AgCu (space group P63/mmc, no. 194)
functional: PBEsol
remark: doubtful: the cell is unstable against strain in DFT
elastic constant C11: 94.59 GPa
elastic constant C12: 134.4 GPa
elastic constant C13: 80.75 GPa
elastic constant C33: 158.4 GPa
elastic constant C44: 38.52 GPa

Co3NiAl4 (space group Im-3m, no. 229)
functional: r2SCAN
density: 6.198 g/cm³
mean distance to the nearest neighbour: 2.463 Å
lattice constant a: 5.688 Å
mean distance from the Al site to its 8 nearest neighbours: 2.463 Å